| compound | case | theory | remark | result |
|---|---|---|---|---|
| cleavage of the Ti–O bond by aqueous F⁻ in the Ti(OH)F₂-OTi(OH)₃ cluster model of TiO₂ | microsolvated by 3 extra waters, 1 mol/L etchant, metal binds the entering ligand first | ωB97M-V/C-PCM//B3LYP-D4 | this method missed its lab check; includes the metal's uptake of water; the metal may hold too few waters; forms with a further bridge, which can be much lower, were left out | free energy of the pre-reaction complex with respect to the isolated reactants at 25 °C -44.8 kJ/mol; Gibbs free energy difference ΔG at 25 °C of transition state 1 (Ti-F formation accompanied by H transfer) with respect to the sum of the isolated reactants -17.6 kJ/mol; Gibbs free energy of the first intermediate (bond intact, new non-water ligand on the metal) relative to the separated reactants at 25 °C -67.3 kJ/mol; Gibbs free energy change from the isolated reactants to the second transition state (hydrogen transfer) at 25 °C -14.2 kJ/mol; G_rel of intermediate 2 after coordination of a new non-water ligand to the metal and before bond cleavage (25 °C, reference: separated reactants) -57.9 kJ/mol; relative Gibbs energy of the post-reaction complex (25 °C, separated reactants as zero) -41.5 kJ/mol |
| Si–O bond cleavage in Si(OSiH₃)₂(OH)-OH (SiO₂ cluster model) by HF₂⁻ and NH₄⁺ in aqueous solution | 1 M pre-complexed etchant, +3 explicit H2O, associative route | ωB97M-V/C-PCM//B3LYP-D4 | this method missed its lab check | free energy of the pre-reaction complex with respect to the isolated reactants at 25 °C 15.3 kJ/mol; G(TS1) − G(separated reactants) for Si–F formation at 25 °C 55.2 kJ/mol; ΔG of the first intermediate (adduct) vs. separated reactants at 25 °C 39.0 kJ/mol; Gibbs free energy change from the isolated reactants to the second transition state (hydrogen transfer) at 25 °C 64.3 kJ/mol; Gibbs energy ΔG of the 2nd intermediate (addition complex) relative to the infinitely separated reactants at 25 °C 36.6 kJ/mol; G(INT3, adduct) − G(separated reactants) at 25 °C 34.7 kJ/mol |